Computed values

PBEsol+DMFT gives tetragonal Al4RhNi in I422 a highest long-lived on-site d-electron moment in the paramagnetic (PM) phase of 0.031 μ_B, a maximum instantaneous local moment of a d shell of 1.081 μ_B and a mass enhancement m*/m of 1.050.
PBEsol+DMFT gives VCr2S6 in P-31m a highest long-lived on-site d-electron moment in the paramagnetic (PM) phase of 2.561 μ_B and a maximum instantaneous local moment of a d shell of 2.946 μ_B.